{"formula": "ordered Cd0.2Zn0.8O", "sg": "I-4m2, no. 119", "case": "N-on-O substitution, Wyckoff position 4f (0, 0.5, 0.06)", "xc": "r²SCAN with HSE06 band edges", "E_ZPL (hole capture, initial charge -1) [eV]": 1.64, "Franck-Condon shift dFC for capture of a hole by a center of charge -1 [eV]": 0.38, "mean phonon energy of the q → q + 1 hole-capture transition with q = -1 [meV]": 45, "lower bound on the Huang–Rhys factor S for hole capture in charge state -1": 8.3, "crossing-point barrier for nonradiative multiphonon hole capture by the center in charge state -1 [eV]": 1.05, "photoluminescence peak energy for radiative recombination of a valence-band hole with the defect in charge state -1 [eV]": 1.26}
{"formula": "U3CdNa4N8", "sg": "R-3m, no. 166", "case": "H interstitial", "xc": "r²SCAN with HSE06 band edges", "E_ZPL (hole capture, initial charge 0) [eV]": 1.78, "Franck-Condon shift dFC for capture of a hole by a center of charge 0 [eV]": 0.40, "mean phonon energy of the q → q + 1 hole-capture transition with q = 0 [meV]": 80, "crossing-point barrier for nonradiative multiphonon hole capture by the center in charge state 0 [eV]": 1.20, "photoluminescence peak energy for radiative recombination of a valence-band hole with the defect in charge state 0 [eV]": 1.38, "luminescence band width at 300 K for capture of a hole by the defect with charge 0 [eV]": 0.44}
{"formula": "Mg3CaGeN4", "sg": "Cm, no. 8", "case": "Ca-site vacancy", "xc": "r²SCAN with HSE06 band edges", "zero-phonon line energy E_ZPL for capture of an electron by the defect with charge -1 [eV]": 1.06, "E_rel (e⁻ capture at q = -1) [eV]": 0.45, "mean energy of the phonons coupled to electron capture by a center of charge -1 [meV]": 58, "lower bound on the Huang–Rhys factor S for electron capture in charge state -1": 7.6, "classical ΔEb for nonradiative electron capture at charge -1 [eV]": 0.21, "peak emission energy Eem for electron capture at charge -1 (if radiative) [eV]": 0.62}
{"formula": "C12H12CaN2O8", "sg": "P21/c, no. 14", "case": "C-site vacancy, atomic position 4e: 0.28, 0.58, 0.06", "xc": "r²SCAN+rVV10 with HSE06 band edges", "E_ZPL (hole capture, initial charge -1) [eV]": 2.51, "Franck-Condon shift dFC for capture of a hole by a center of charge -1 [eV]": 0.55, "mean phonon energy of the q → q + 1 hole-capture transition with q = -1 [meV]": 152, "crossing-point barrier for nonradiative multiphonon hole capture by the center in charge state -1 [eV]": 1.74, "photoluminescence peak energy for radiative recombination of a valence-band hole with the defect in charge state -1 [eV]": 1.96, "luminescence band width at 300 K for capture of a hole by the defect with charge -1 [eV]": 0.68}
{"formula": "V3AlO9", "sg": "C2/c, no. 15", "case": "Si-on-vanadium substitution, atomic position 4e: 0, 0.49, 0.25", "xc": "r²SCAN with HSE06 band edges", "remark": "further charges may be stable", "zero-phonon line energy E_ZPL for capture of an electron by the defect with charge 0 [eV]": 2.12, "E_rel (e⁻ capture at q = 0) [eV]": 0.78, "mean energy of the phonons coupled to electron capture by a center of charge 0 [meV]": 77, "lower bound on the Huang–Rhys factor S for electron capture in charge state 0": 10.2, "classical ΔEb for nonradiative electron capture at charge 0 [eV]": 0.57, "peak emission energy Eem for electron capture at charge 0 (if radiative) [eV]": 1.34}
{"formula": "pyrochlore Y2Ge2O7", "case": "Ge-site vacancy", "xc": "r²SCAN with HSE06 band edges", "zero-phonon line energy E_ZPL for capture of an electron by the defect with charge -3 [eV]": 2.52, "E_rel (e⁻ capture at q = -3) [eV]": 1.17, "mean energy of the phonons coupled to electron capture by a center of charge -3 [meV]": 56, "lower bound on the Huang–Rhys factor S for electron capture in charge state -3": 20.7, "classical ΔEb for nonradiative electron capture at charge -3 [eV]": 0.39, "peak emission energy Eem for electron capture at charge -3 (if radiative) [eV]": 1.35}
{"formula": "TiCa4N4", "sg": "P-1, no. 2", "case": "Co-on-Ti substitution", "xc": "r²SCAN with HSE06 band edges", "E_ZPL (hole capture, initial charge -1) [eV]": 1.70, "Franck-Condon shift dFC for capture of a hole by a center of charge -1 [eV]": 0.46, "mean phonon energy of the q → q + 1 hole-capture transition with q = -1 [meV]": 57, "lower bound on the Huang–Rhys factor S for hole capture in charge state -1": 8.1, "crossing-point barrier for nonradiative multiphonon hole capture by the center in charge state -1 [eV]": 0.84, "photoluminescence peak energy for radiative recombination of a valence-band hole with the defect in charge state -1 [eV]": 1.24}
{"formula": "In2Se2S", "sg": "C2/m, no. 12", "case": "Se on the In site, Wyckoff site 4i, x = 0.12, y = 0, z = 0.44", "xc": "r²SCAN+rVV10 with HSE06 band edges", "remark": "The perfect crystal gains by a distortion that a defect or a carrier set off in another calculation, so it is probably unstable at 0 K, and these numbers are for the undistorted form", "zero-phonon line energy E_ZPL for capture of an electron by the defect with charge +1 [eV]": 1.01, "E_rel (e⁻ capture at q = +1) [eV]": 0.80, "mean energy of the phonons coupled to electron capture by a center of charge +1 [meV]": 15, "lower bound on the Huang–Rhys factor S for electron capture in charge state +1": 53.1, "classical ΔEb for nonradiative electron capture at charge +1 [eV]": 0.01}
{"formula": "BaMg3TiN4", "sg": "Cm", "case": "N vacancy, site 2a at 0.62 0 0.37", "xc": "r²SCAN with HSE06 band edges", "remark": "further charges may be stable", "zero-phonon line energy E_ZPL for capture of an electron by the defect with charge +2 [eV]": 1.89, "E_rel (e⁻ capture at q = +2) [eV]": 0.55, "mean energy of the phonons coupled to electron capture by a center of charge +2 [meV]": 49, "lower bound on the Huang–Rhys factor S for electron capture in charge state +2": 11.3, "classical ΔEb for nonradiative electron capture at charge +2 [eV]": 0.82, "peak emission energy Eem for electron capture at charge +2 (if radiative) [eV]": 1.34}
{"formula": "NaYPO4F", "sg": "C2/m, no. 12", "case": "Zr-on-Y substitution", "xc": "r²SCAN with HSE06 band edges", "E_ZPL (hole capture, initial charge 0) [eV]": 5.39, "Franck-Condon shift dFC for capture of a hole by a center of charge 0 [eV]": 1.16, "mean phonon energy of the q → q + 1 hole-capture transition with q = 0 [meV]": 86, "lower bound on the Huang–Rhys factor S for hole capture in charge state 0": 13.4, "crossing-point barrier for nonradiative multiphonon hole capture by the center in charge state 0 [eV]": 3.86, "photoluminescence peak energy for radiative recombination of a valence-band hole with the defect in charge state 0 [eV]": 4.23}
{"formula": "Sr2TiO9P2", "sg": "Cc, no. 9", "case": "La-on-Sr substitution, position 4a, x/a = 0, y/b = 0.38, z/c = 0.5", "xc": "r²SCAN with HSE06 band edges", "remark": "further charges may be stable", "E_ZPL (hole capture, initial charge 0) [eV]": 3.49, "Franck-Condon shift dFC for capture of a hole by a center of charge 0 [eV]": 0.90, "mean phonon energy of the q → q + 1 hole-capture transition with q = 0 [meV]": 92, "lower bound on the Huang–Rhys factor S for hole capture in charge state 0": 9.8, "crossing-point barrier for nonradiative multiphonon hole capture by the center in charge state 0 [eV]": 1.86, "photoluminescence peak energy for radiative recombination of a valence-band hole with the defect in charge state 0 [eV]": 2.59}
{"formula": "DyPSe3S", "sg": "P-1", "case": "Mg on Dy's site", "xc": "r²SCAN+rVV10 with HSE06 band edges", "remark": "further charges may be stable", "zero-phonon line energy E_ZPL for capture of an electron by the defect with charge 0 [eV]": 1.27, "E_rel (e⁻ capture at q = 0) [eV]": 0.54, "mean energy of the phonons coupled to electron capture by a center of charge 0 [meV]": 27, "classical ΔEb for nonradiative electron capture at charge 0 [eV]": 0.24, "peak emission energy Eem for electron capture at charge 0 (if radiative) [eV]": 0.73, "emission linewidth at 300 K for electron capture by the 0 charge state [eV]": 0.41}